{"compound": "ordered Hf₀.₅Zr₀.₅O₂", "space_group": "Pc", "system": "O-site F adjacent to Hf-site W, polar orthorhombic phase, Hf and Zr in alternate (001) planes, charge -1, spin 1, on the O site with 2 Hf and 1 Zr at a mean 2.11 Å, about C1 symmetry, nucleus: Zr with 7 O at 2.07 to 2.34 Å and 1 W at 2.81 Å, 2.81 Å from the atom with the most spin", "method": "DD-PBE0 on HSE06 geometries", "remark": "not checked against measurements", "quadrupole coupling eQVzz/h of ⁹¹Zr [MHz]": 36.6}
{"compound": "monoclinic O₂Zr", "system": "Zr-site La adjacent to Zr-site Nb, charge +1, spin 1/2, about C1 symmetry, nucleus: Zr with 7 O at 2.03 to 2.51 Å, 2.51 Å from the atom with the most spin", "method": "r2SCAN on HSE06 geometries", "remark": "a lower, rearranged state exists", "quadrupole coupling eQVzz/h of ⁹¹Zr [MHz]": 28.4, "net spin on the atom (in its Voronoi cell) [electrons]": -0.014}